compound	symmetry	system	functional	remark	result
Al(CH3) adsorbed on Al-terminated Al3Ti(110) precovered with 5.7 Al(CH3) per nm²	-	cell cross-section 1.4 nm^2	RPBE//rev-vdW-DF2	the same calculation in rev-vdW-DF2 missed its lab check on clean surfaces; the layer has a lower arrangement that the search missed; the search may have missed a lower arrangement of the layer	E_f [reference phases: Al(s), CH4(g), H2(g)] 0.84 eV; E_ads − E_ads(clean surface), positive if weaker 0.59 eV
bare C54-phase TiSi2(001)	-	O atom (bonded to C and Si; one of 2 alike) of intact adsorbed Si(OEt)4, surface coverage 0.64 nm⁻²	r²SCAN ΔSCF on r²SCAN+rVV10 geometries	its lab check passed, but had no case like this; the thin slab distorts; the surface is metastable, as it has a lower form	O 1s binding energy (referenced to the Fermi level, calibrated to one measured line) 532.04 eV
β-Ga2O3	C2/m	bromine on the oxygen site, charge +2, spin 1/2, on the O site with 3 Ga at a mean 1.91 Å, about C1 symmetry, nucleus: Ga with 4 O at 1.80 to 1.93 Å, 1.93 Å from the atom with the most spin	HSE06	this charge is never the stable one; the isotropic part lacks core polarization	gallium-69 contact hyperfine constant -50.4 MHz; axial hyperfine coupling constant b of ⁶⁹Ga (with A∥ = a + 2b) -1.56 MHz
hydroxylated α-cristobalite SiO2(101) with 4.9 single silanols per nm²	-	reaction O-GaCl2* + Sb(SiMe3)3 → O-GaCl(Sb(SiMe3)2)* + SiMe3Cl (ligand swap with a co-reactant; following O-H* + GaCl3 → O-GaCl2* + HCl; the grafted Ga is bonded to one O and one OH of the surface), periodic surface cell, 1.63 nm²	RPBE//r²SCAN+rVV10	not checked against measurements	E_ads before reaction (negative = bound) -0.25 eV; ΔE_rxn from the separated reactants to the separated products -0.26 eV; reaction energy at the most stable site found, from separated reactants to separated products -0.54 eV; reaction energy ΔE, separated reactants → adsorbed products (before desorption) 0.21 eV; desorption energy E_des (gaseous product) -0.46 eV